Calculated properties

Calculations on Cl atom transfer from adsorbed AlCl3F to the Al-terminated RuAl(100) surface, leaving AlCl2F* with harmonic transition-state theory on rev-vdW-DF2 (remark: this method missed its lab check on barriers) yield a log10 of the forward rate constant in s⁻¹ at 200 °C of 10.7, a log10 of the forward rate constant in s⁻¹ at 300 °C of 11.1, a log10 of the forward rate constant in s⁻¹ at 400 °C of 11.4 and a lg(k_rev/s⁻¹) at 300 °C, site-normalised, unit coverages of 10.4.
Calculations on BHCl* → BCl* + H* on Co(0001) with harmonic transition-state theory on RPBE//rev-vdW-DF2 yield a log10 of the forward rate constant in s⁻¹ at 200 °C of 12.9, a log10 of the forward rate constant in s⁻¹ at 300 °C of 13.0, a log10 of the forward rate constant in s⁻¹ at 400 °C of 13.1 and a lg(k_rev/s⁻¹) at 300 °C, site-normalised, unit coverages of 11.0.
With harmonic transition-state theory on optB88-vdW//rev-vdW-DF2, we obtain for CH3C(O)O* → CH2C(O)O* + H* on Ru(10-11) (remark: the same calculation in rev-vdW-DF2 missed its lab check on barriers) a log10 of the forward rate constant in s⁻¹ at 200 °C of 4.2, a log10 of the forward rate constant in s⁻¹ at 300 °C of 5.5, a log10 of the forward rate constant in s⁻¹ at 400 °C of 6.4 and a lg(k_rev/s⁻¹) at 300 °C, site-normalised, unit coverages of 5.8.
With harmonic transition-state theory on rev-vdW-DF2, we obtain for the decomposition step of surface-bound cyclic CCH2CH(O)CHCHCH to cyclic CCHCH(O)CHCHCH plus adsorbed H on Mo(110) (remark: this method missed its lab check on barriers) a log10 of the forward rate constant in s⁻¹ at 200 °C of 9.7, a log10 of the forward rate constant in s⁻¹ at 300 °C of 10.3, a log10 of the forward rate constant in s⁻¹ at 400 °C of 10.8 and a lg(k_rev/s⁻¹) at 300 °C, site-normalised, unit coverages of 6.6.
Calculations on decomposition of surface-bound CH3CO to CH3C* and O* on Ru/Si-terminated CsCl-type RuSi (110) with harmonic transition-state theory on r2SCAN+rVV10//rev-vdW-DF2 (remark: the same calculation in rev-vdW-DF2 missed its lab check on barriers) yield a log10 of the forward rate constant in s⁻¹ at 200 °C of 0.8, a log10 of the forward rate constant in s⁻¹ at 300 °C of 2.7, a log10 of the forward rate constant in s⁻¹ at 400 °C of 4.1 and a lg(k_rev/s⁻¹) at 300 °C, site-normalised, unit coverages of 0.4.
With harmonic transition-state theory on RPBE//rev-vdW-DF2, we obtain for the reaction Ti(CH3CH(CH3)O)* → Ti* + CH3CH(CH3)O* on Si-terminated C54-TiSi2(111) (remark: no saddle was found on the path) a log10 of the forward rate constant in s⁻¹ at 200 °C of -0.9, a log10 of the forward rate constant in s⁻¹ at 300 °C of 1.5, a log10 of the forward rate constant in s⁻¹ at 400 °C of 3.2 and a lg(k_rev/s⁻¹) at 300 °C, site-normalised, unit coverages of 13.1.
With harmonic transition-state theory on r2SCAN+rVV10//rev-vdW-DF2, we obtain for the formation of MoO* and Br* from MoOBr* on the Mo/N-terminated β-Mo2N(001) slab (remark: the same calculation in rev-vdW-DF2 missed its lab check on barriers; the saddle has no imaginary mode on a rigid slab) a log10 of the forward rate constant in s⁻¹ at 200 °C of 4.0, a log10 of the forward rate constant in s⁻¹ at 300 °C of 5.6, a log10 of the forward rate constant in s⁻¹ at 400 °C of 6.6 and a lg(k_rev/s⁻¹) at 300 °C, site-normalised, unit coverages of 11.9.
With harmonic transition-state theory on r2SCAN+rVV10//rev-vdW-DF2, we obtain for HF* → F* + H* on Al/Ir-terminated IrAl(110) (remark: the same calculation in rev-vdW-DF2 missed its lab check on barriers) a log10 of the forward rate constant in s⁻¹ at 200 °C of 12.6, a log10 of the forward rate constant in s⁻¹ at 300 °C of 12.5, a log10 of the forward rate constant in s⁻¹ at 400 °C of 12.5, a lg(k_rev/s⁻¹) at 300 °C, site-normalised, unit coverages of 3.0 and a reactive sticking coefficient at 300 °C (log10) of -0.1.
Calculations on the reaction Ta(CH3)F4* → TaF4* + CH3* on Al-terminated Al3Ta(110) with harmonic transition-state theory on optB88-vdW//rev-vdW-DF2 (remark: the same calculation in rev-vdW-DF2 missed its lab check on barriers) yield a log10 of the forward rate constant in s⁻¹ at 200 °C of 9.5, a log10 of the forward rate constant in s⁻¹ at 300 °C of 10.1, a log10 of the forward rate constant in s⁻¹ at 400 °C of 10.4 and a lg(k_rev/s⁻¹) at 300 °C, site-normalised, unit coverages of 7.7.
Calculations on the elementary step CF2CO* + * → CF2* + CO* on Ir(211) with harmonic transition-state theory on r2SCAN+rVV10//rev-vdW-DF2 (remark: the same calculation in rev-vdW-DF2 missed its lab check on barriers) yield a log10 of the forward rate constant in s⁻¹ at 200 °C of 11.3, a log10 of the forward rate constant in s⁻¹ at 300 °C of 11.9, a log10 of the forward rate constant in s⁻¹ at 400 °C of 12.4, a lg(k_rev/s⁻¹) at 300 °C, site-normalised, unit coverages of -5.0 and a reactive sticking coefficient at 300 °C (log10) of 0.0.
With harmonic transition-state theory on r2SCAN+rVV10//rev-vdW-DF2, we obtain for the dissociation AlH(Me-amd)* → AlH* + Me-amd* on the Ni(111) surface (Me-amd: N,N'-dimethylacetamidinate) (remark: the same calculation in rev-vdW-DF2 missed its lab check on barriers) a log10 of the forward rate constant in s⁻¹ at 200 °C of 10.6, a log10 of the forward rate constant in s⁻¹ at 300 °C of 11.2, a log10 of the forward rate constant in s⁻¹ at 400 °C of 11.7 and a lg(k_rev/s⁻¹) at 300 °C, site-normalised, unit coverages of 11.3.
Calculations on the reaction Rh(CH3)(CO)2* → Rh(CO)2* + CH3* on Rh(211) with harmonic transition-state theory on r2SCAN+rVV10//rev-vdW-DF2 (remark: the same calculation in rev-vdW-DF2 missed its lab check on barriers; the slab's lower magnetic state isn't used) yield a log10 of the forward rate constant in s⁻¹ at 200 °C of 12.6, a log10 of the forward rate constant in s⁻¹ at 300 °C of 12.7, a log10 of the forward rate constant in s⁻¹ at 400 °C of 12.7 and a lg(k_rev/s⁻¹) at 300 °C, site-normalised, unit coverages of 10.0.
With harmonic transition-state theory on r2SCAN+rVV10//rev-vdW-DF2, we obtain for PH2* → PH* + H* on the Ni/Si-terminated NiSi(010) surface (lattice parameters b < a < c) (remark: the same calculation in rev-vdW-DF2 missed its lab check on barriers) a log10 of the forward rate constant in s⁻¹ at 200 °C of 12.8, a log10 of the forward rate constant in s⁻¹ at 300 °C of 12.8, a log10 of the forward rate constant in s⁻¹ at 400 °C of 12.8 and a lg(k_rev/s⁻¹) at 300 °C, site-normalised, unit coverages of 5.5.
With harmonic transition-state theory on optB88-vdW//rev-vdW-DF2, we obtain for the reaction CHNH* → CNH* + H* on Si-terminated MnP-type RhSi(011) (axes b < a < c) (remark: the same calculation in rev-vdW-DF2 missed its lab check on barriers) a log10 of the forward rate constant in s⁻¹ at 200 °C of 1.3, a log10 of the forward rate constant in s⁻¹ at 300 °C of 3.4, a log10 of the forward rate constant in s⁻¹ at 400 °C of 4.9 and a lg(k_rev/s⁻¹) at 300 °C, site-normalised, unit coverages of 7.7.
With harmonic transition-state theory on RPBE//rev-vdW-DF2, we obtain for the reaction Al(CH3)3* → Al(CH3)2* + CH3* on Al-terminated θ-CuAl2(001) a log10 of the forward rate constant in s⁻¹ at 200 °C of 8.4, a log10 of the forward rate constant in s⁻¹ at 300 °C of 8.9, a log10 of the forward rate constant in s⁻¹ at 400 °C of 9.3, a lg(k_rev/s⁻¹) at 300 °C, site-normalised, unit coverages of 8.3 and a reactive sticking coefficient at 300 °C (log10) of -7.0.
Calculations on the reaction Ti(NH3)Cp2* → TiCp2* + NH3* on N/Ti-terminated TiN(100) with harmonic transition-state theory on optB88-vdW//rev-vdW-DF2 (remark: the same calculation in rev-vdW-DF2 missed its lab check on barriers; the barrier may be far too high, as the path may not begin at the reactant's lowest pose) yield a log10 of the forward rate constant in s⁻¹ at 200 °C of 5.1, a log10 of the forward rate constant in s⁻¹ at 300 °C of 6.6, a log10 of the forward rate constant in s⁻¹ at 400 °C of 7.7 and a lg(k_rev/s⁻¹) at 300 °C, site-normalised, unit coverages of 5.6.
Calculations on the reaction OH* → H* + O* on Si-terminated ZrSi2(021) (axes c < a < b) with harmonic transition-state theory on optB88-vdW//rev-vdW-DF2 (remark: the same calculation in rev-vdW-DF2 missed its lab check on barriers) yield a log10 of the forward rate constant in s⁻¹ at 200 °C of 3.6, a log10 of the forward rate constant in s⁻¹ at 300 °C of 5.2, a log10 of the forward rate constant in s⁻¹ at 400 °C of 6.4 and a lg(k_rev/s⁻¹) at 300 °C, site-normalised, unit coverages of -1.4.
With harmonic transition-state theory on optB88-vdW//rev-vdW-DF2, we obtain for the reaction CH3CHCH* → CH3CCH* + H* on Si-terminated hexagonal MoSi2(10-11) (remark: the same calculation in rev-vdW-DF2 missed its lab check on barriers) a log10 of the forward rate constant in s⁻¹ at 200 °C of 5.7, a log10 of the forward rate constant in s⁻¹ at 300 °C of 6.9, a log10 of the forward rate constant in s⁻¹ at 400 °C of 7.7 and a lg(k_rev/s⁻¹) at 300 °C, site-normalised, unit coverages of 4.7.
With harmonic transition-state theory on r2SCAN+rVV10//rev-vdW-DF2, we obtain for the AlI2 + CoCl2 → AlClI2 + CoCl reaction with all species adsorbed on Al/Co-terminated CoAl(110) (remark: the same calculation in rev-vdW-DF2 missed its lab check on barriers; a bond is so stretched that an adsorbate may be little more than its pieces; the energy of spin polarization is rev-vdW-DF2's; close to its periodic image, so may depend on the cell's size; may be too high, as its change with spin is borrowed; only an estimate, as no saddle converged; the slab's lower magnetic state isn't used; further bonds break past the saddle) a log10 of the forward reaction rate per site in s⁻¹ at unit coverages and 200 °C of 12.7, a log10 of the forward reaction rate per site in s⁻¹ at unit coverages and 300 °C of 12.7 and a log10 of the forward reaction rate per site in s⁻¹ at unit coverages and 400 °C of 12.7.
Calculations on the reaction SiF2N(CH3)2* → N(CH3)2* + SiF2* on Co/Si-terminated CoSi(100) with harmonic transition-state theory on rev-vdW-DF2 (remark: this method missed its lab check on barriers) yield a log10 of the forward rate constant in s⁻¹ at 200 °C of 4.5, a log10 of the forward rate constant in s⁻¹ at 300 °C of 6.1, a log10 of the forward rate constant in s⁻¹ at 400 °C of 7.2 and a lg(k_rev/s⁻¹) at 300 °C, site-normalised, unit coverages of 10.1.
With harmonic transition-state theory on rev-vdW-DF2, we obtain for Al(CH3)2Br* → Al(CH3)Br* + CH3* on Al/Sc-terminated Al3Sc(111) (remark: this method missed its lab check on barriers) a log10 of the forward rate constant in s⁻¹ at 200 °C of 7.7, a log10 of the forward rate constant in s⁻¹ at 300 °C of 8.5, a log10 of the forward rate constant in s⁻¹ at 400 °C of 9.1, a lg(k_rev/s⁻¹) at 300 °C, site-normalised, unit coverages of 7.3 and a reactive sticking coefficient at 300 °C (log10) of 0.0.
With harmonic transition-state theory on rev-vdW-DF2, we obtain for the reaction cyclo[CCCHCHCH]* → CCHCHCHC* on Si-terminated TaSi2(10-12) (remark: this method missed its lab check on barriers; the surface itself rearranges) a log10 of the forward rate constant in s⁻¹ at 200 °C of 2.7, a log10 of the forward rate constant in s⁻¹ at 300 °C of 4.8 and a log10 of the forward rate constant in s⁻¹ at 400 °C of 6.2.
With harmonic transition-state theory on optB88-vdW//rev-vdW-DF2, we obtain for the reaction MoH(Cp)* → MoH* + (Cp)* on Si-terminated Mo3Si(110) (remark: the same calculation in rev-vdW-DF2 missed its lab check on barriers) a log10 of the forward rate constant in s⁻¹ at 200 °C of -10.6, a log10 of the forward rate constant in s⁻¹ at 300 °C of -6.4, a log10 of the forward rate constant in s⁻¹ at 400 °C of -3.4 and a lg(k_rev/s⁻¹) at 300 °C, site-normalised, unit coverages of 9.6.
Calculations on the reaction CH3CHC* → CH2CHC* + H* on Si-terminated IrSi(011) (axes b < a < c) with harmonic transition-state theory on rev-vdW-DF2 (remark: this method missed its lab check on barriers) yield a log10 of the forward rate constant in s⁻¹ at 200 °C of 3.3, a log10 of the forward rate constant in s⁻¹ at 300 °C of 4.9, a log10 of the forward rate constant in s⁻¹ at 400 °C of 6.1 and a lg(k_rev/s⁻¹) at 300 °C, site-normalised, unit coverages of 4.1.
Calculations on the reaction Ta((CH3)3CN)(N(CH3)2)3(NH2)* → Ta((CH3)3CN)(HN(CH3)2)(N(CH3)2)2(NH)* on N-terminated ε-TaN(10-11) with harmonic transition-state theory on r2SCAN+rVV10//rev-vdW-DF2 (remark: the same calculation in rev-vdW-DF2 missed its lab check on barriers) yield a log10 of the forward rate constant in s⁻¹ at 200 °C of -0.4, a log10 of the forward rate constant in s⁻¹ at 300 °C of 1.8, a log10 of the forward rate constant in s⁻¹ at 400 °C of 3.4 and a common logarithm of the rate constant of the back reaction in s⁻¹ at 300 °C of 2.1.